With r²SCAN, we obtain for Pd₃V in Pm3̄m, no. 221 a per-axis rms displacement of V atoms from equilibrium at 298 K of 0.077 Å and a per-axis rms displacement of Pd atoms from equilibrium at 298 K of 0.072 Å.

With r2SCAN+U, we obtain for MoCrF₆ in R3̄, no. 148 a per-axis rms displacement of Cr atoms from equilibrium at 298 K of 0.072 Å, a per-axis rms displacement of Mo atoms from equilibrium at 298 K of 0.071 Å and a per-axis rms displacement of F atoms from equilibrium at 298 K of 0.105 Å.

Calculations on Cs3ZnBr5 in I4/mcm with r2SCAN+rVV10 yield a per-axis rms displacement of Cs atoms from equilibrium at 298 K of 0.173 Å, a per-axis rms displacement of Zn atoms from equilibrium at 298 K of 0.157 Å and a per-axis rms displacement of Br atoms from equilibrium at 298 K of 0.181 Å.

With r²SCAN, we obtain for YSbF₈ in P2₁/m, no. 11 a per-axis rms displacement of Y atoms from equilibrium at 298 K of 0.089 Å, a per-axis rms displacement of Sb atoms from equilibrium at 298 K of 0.089 Å and a per-axis rms displacement of F atoms from equilibrium at 298 K of 0.127 Å.

Calculations on RhCa₃O₆ in R3̄, no. 148 with r²SCAN yield a per-axis rms displacement of Ca atoms from equilibrium at 298 K of 0.081 Å, a per-axis rms displacement of Rh atoms from equilibrium at 298 K of 0.063 Å and a per-axis rms displacement of O atoms from equilibrium at 298 K of 0.086 Å.

With r2SCAN+U, we obtain for Mn₂RbCs₂F₇ in I4/mmm, no. 139 a per-axis rms displacement of Cs atoms from equilibrium at 298 K of 0.119 Å, a per-axis rms displacement of Rb atoms from equilibrium at 298 K of 0.122 Å, a per-axis rms displacement of Mn atoms from equilibrium at 298 K of 0.090 Å and a per-axis rms displacement of F atoms from equilibrium at 298 K of 0.127 Å.

Calculations on K₂Mo₂O₇ (dipotassium dimolybdate) in P1̄, no. 2 with r²SCAN yield a per-axis rms displacement of K atoms from equilibrium at 298 K of 0.154 Å, a per-axis rms displacement of Mo atoms from equilibrium at 298 K of 0.108 Å and a per-axis rms displacement of O atoms from equilibrium at 298 K of 0.140 Å.

With r2SCAN+rVV10, we obtain for MgSrTe₂ in R3̄m, no. 166 a per-axis rms displacement of Sr atoms from equilibrium at 298 K of 0.110 Å, a per-axis rms displacement of Mg atoms from equilibrium at 298 K of 0.132 Å and a per-axis rms displacement of Te atoms from equilibrium at 298 K of 0.103 Å.

Calculations on VSmO₃ in Pnma, no. 62 with r2SCAN+U yield a per-axis rms displacement of Sm atoms from equilibrium at 298 K of 0.066 Å, a per-axis rms displacement of V atoms from equilibrium at 298 K of 0.056 Å and a per-axis rms displacement of O atoms from equilibrium at 298 K of 0.074 Å.

With r²SCAN, we obtain for Ba2Cu2ZrS5 in C2/m a per-axis rms displacement of Ba atoms from equilibrium at 298 K of 0.106 Å, a per-axis rms displacement of Cu atoms from equilibrium at 298 K of 0.114 Å, a per-axis rms displacement of Zr atoms from equilibrium at 298 K of 0.094 Å and a per-axis rms displacement of S atoms from equilibrium at 298 K of 0.092 Å.

With r²SCAN, we obtain for RbCs₂F₃ in I4/mmm, no. 139 a per-axis rms displacement of Cs atoms from equilibrium at 298 K of 0.148 Å, a per-axis rms displacement of Rb atoms from equilibrium at 298 K of 0.160 Å and a per-axis rms displacement of F atoms from equilibrium at 298 K of 0.168 Å.

Calculations on Ba3Se2S in Immm with r2SCAN+rVV10 yield a per-axis rms displacement of Ba atoms from equilibrium at 298 K of 0.102 Å, a per-axis rms displacement of Se atoms from equilibrium at 298 K of 0.104 Å and a per-axis rms displacement of S atoms from equilibrium at 298 K of 0.108 Å.

Calculations on AgY₅Se₈ in F4̄3m, no. 216 with r2SCAN+rVV10 yield a per-axis rms displacement of Ag atoms from equilibrium at 298 K of 0.146 Å, a per-axis rms displacement of Y atoms from equilibrium at 298 K of 0.115 Å and a per-axis rms displacement of Se atoms from equilibrium at 298 K of 0.116 Å.

Calculations on VCaP₂O₇ in P1̄, no. 2 with r2SCAN+U yield a per-axis rms displacement of Ca atoms from equilibrium at 298 K of 0.099 Å, a per-axis rms displacement of V atoms from equilibrium at 298 K of 0.071 Å, a per-axis rms displacement of P atoms from equilibrium at 298 K of 0.069 Å and a per-axis rms displacement of O atoms from equilibrium at 298 K of 0.091 Å.

Calculations on RuErBa₂O₆ in Fm3̄m, no. 225 with r²SCAN yield a per-axis rms displacement of Ba atoms from equilibrium at 298 K of 0.081 Å, a per-axis rms displacement of Er atoms from equilibrium at 298 K of 0.057 Å, a per-axis rms displacement of Ru atoms from equilibrium at 298 K of 0.050 Å and a per-axis rms displacement of O atoms from equilibrium at 298 K of 0.089 Å.

Calculations on YBaSi₄N₇ in P6₃mc, no. 186 with r²SCAN yield a per-axis rms displacement of Ba atoms from equilibrium at 298 K of 0.068 Å, a per-axis rms displacement of Y atoms from equilibrium at 298 K of 0.057 Å, a per-axis rms displacement of Si atoms from equilibrium at 298 K of 0.054 Å and a per-axis rms displacement of N atoms from equilibrium at 298 K of 0.067 Å.

With r²SCAN, we obtain for Pb₃Zr₅O in P6₃/mcm, no. 193 a per-axis rms displacement of Zr atoms from equilibrium at 298 K of 0.080 Å, a per-axis rms displacement of Pb atoms from equilibrium at 298 K of 0.074 Å and a per-axis rms displacement of O atoms from equilibrium at 298 K of 0.106 Å.

Calculations on NbTi₂C in C2/m, no. 12 with r²SCAN yield a per-axis rms displacement of Ti atoms from equilibrium at 298 K of 0.067 Å, a per-axis rms displacement of Nb atoms from equilibrium at 298 K of 0.099 Å and a per-axis rms displacement of C atoms from equilibrium at 298 K of 0.071 Å.

With r2SCAN+rVV10, we obtain for CsAgBr2 in P4/nmm a per-axis rms displacement of Cs atoms from equilibrium at 298 K of 0.189 Å, a per-axis rms displacement of Ag atoms from equilibrium at 298 K of 0.194 Å and a per-axis rms displacement of Br atoms from equilibrium at 298 K of 0.202 Å.

With r2SCAN+rVV10, we obtain for Sn₂Bi₂Se₅ in P3̄m1, no. 164 a per-axis rms displacement of Bi atoms from equilibrium at 298 K of 0.117 Å, a per-axis rms displacement of Sn atoms from equilibrium at 298 K of 0.123 Å and a per-axis rms displacement of Se atoms from equilibrium at 298 K of 0.107 Å.

With r2SCAN+U, we obtain for VLa₂CaO₆ in P2₁/c, no. 14 a per-axis rms displacement of Ca atoms from equilibrium at 298 K of 0.071 Å, a per-axis rms displacement of La atoms from equilibrium at 298 K of 0.078 Å, a per-axis rms displacement of V atoms from equilibrium at 298 K of 0.064 Å and a per-axis rms displacement of O atoms from equilibrium at 298 K of 0.090 Å.

With r2SCAN+U, we obtain for Ni₂V₂O₇ (nickel(II) pyrovanadate) in P2₁/c, no. 14 a per-axis rms displacement of Ni atoms from equilibrium at 298 K of 0.070 Å, a per-axis rms displacement of V atoms from equilibrium at 298 K of 0.065 Å and a per-axis rms displacement of O atoms from equilibrium at 298 K of 0.085 Å.

Calculations on YKO₂ in R3̄m, no. 166 with r²SCAN yield a per-axis rms displacement of K atoms from equilibrium at 298 K of 0.107 Å, a per-axis rms displacement of Y atoms from equilibrium at 298 K of 0.067 Å and a per-axis rms displacement of O atoms from equilibrium at 298 K of 0.080 Å.

Calculations on B-diniobium pentoxide in C2/c, no. 15 with r²SCAN yield a per-axis rms displacement of Nb atoms from equilibrium at 298 K of 0.063 Å and a per-axis rms displacement of O atoms from equilibrium at 298 K of 0.082 Å.

Calculations on Ir₂Ba₃O₉ in R3̄c, no. 167 with r²SCAN yield a per-axis rms displacement of Ba atoms from equilibrium at 298 K of 0.097 Å, a per-axis rms displacement of Ir atoms from equilibrium at 298 K of 0.076 Å and a per-axis rms displacement of O atoms from equilibrium at 298 K of 0.100 Å.

With r2SCAN+U, we obtain for CoLi₂Cl₄ in P2/m, no. 10 a per-axis rms displacement of Li atoms from equilibrium at 298 K of 0.169 Å, a per-axis rms displacement of Co atoms from equilibrium at 298 K of 0.115 Å and a per-axis rms displacement of Cl atoms from equilibrium at 298 K of 0.119 Å.

Calculations on ScMnBa₂Te₅ in Cmc2₁, no. 36 with r2SCAN+rVV10 yield a per-axis rms displacement of Ba atoms from equilibrium at 298 K of 0.126 Å, a per-axis rms displacement of Mn atoms from equilibrium at 298 K of 0.142 Å, a per-axis rms displacement of Sc atoms from equilibrium at 298 K of 0.119 Å and a per-axis rms displacement of Te atoms from equilibrium at 298 K of 0.129 Å.

With r²SCAN, we obtain for LaY(AsO4)2 in I-4 a per-axis rms displacement of La atoms from equilibrium at 298 K of 0.067 Å, a per-axis rms displacement of Y atoms from equilibrium at 298 K of 0.070 Å, a per-axis rms displacement of As atoms from equilibrium at 298 K of 0.062 Å and a per-axis rms displacement of O atoms from equilibrium at 298 K of 0.084 Å.

Calculations on Bi₄Th₃ in I4̄3d, no. 220 with r2SCAN+rVV10 yield a per-axis rms displacement of Th atoms from equilibrium at 298 K of 0.084 Å and a per-axis rms displacement of Bi atoms from equilibrium at 298 K of 0.084 Å.

Calculations on Rh₇Er₄Sb₆ in Im3̄m, no. 229 with r²SCAN yield a per-axis rms displacement of Er atoms from equilibrium at 298 K of 0.084 Å, a per-axis rms displacement of Rh atoms from equilibrium at 298 K of 0.080 Å and a per-axis rms displacement of Sb atoms from equilibrium at 298 K of 0.071 Å.

With r²SCAN, we obtain for RbYS4 in P4/nbm a per-axis rms displacement of Rb atoms from equilibrium at 298 K of 0.143 Å, a per-axis rms displacement of Y atoms from equilibrium at 298 K of 0.092 Å and a per-axis rms displacement of S atoms from equilibrium at 298 K of 0.102 Å.

Calculations on half-Heusler TiFeTe with r²SCAN yield a per-axis rms displacement of Fe atoms from equilibrium at 298 K of 0.061 Å, a per-axis rms displacement of Ti atoms from equilibrium at 298 K of 0.066 Å and a per-axis rms displacement of Te atoms from equilibrium at 298 K of 0.059 Å.